Formula  System  Method  Remark  r‡(F-F), bond cleaved in the reaction [angstrom]  Lower bound for the TS imaginary mode (magnitude) [cm⁻¹]
Si(100)(2×1)-F, one F atop each dimer atom  etch step F2(g) → F (on a further Si) + F (on its neighbour Ge and a further Si), with the surface's Ge-Si parted (the first reaction of F2 near the Si-Ge back bond of (*Ge)(*Si)SiF2; once the site has reacted with 1 F2; Ge in place of one of the site's Si neighbours), A = 1.18 nm² per surface cell  r2SCAN+rVV10  the saddle may be that of another motion  1.41  62